First-principles data

Al2GeO5 (I41/amd) was studied in HSE06, where its calculated least direct gap equals 5.87 eV and its density equals 4.02 g/cm³.